an O vacancy holding one H in amorphous In-Ga oxide (In:Ga = 1:5), charge -1, with H bonded to Ga at 1.67 Å, In at 2.08 Å, and 2.50 Å from the nearest O by r2SCAN (remark: a learned potential made the glass; this method's wavenumbers just missed their lab check) -> ω$_{max}$ of H (harmonic) 1547 1/cm, Q$_{B}$(H) -0.48 e